DFT results

| Compound | Space group | Theory | Remark | Result |
|---|---|---|---|---|
| Mg2PbHg3Se3Te3 | Cm | r²SCAN | - | formation energy -0.62 eV/atom |
| MnCo2Sn | No. 225 | HSE12s | doubtful; without LO-TO splitting | ω_max(Γ) 207 1/cm |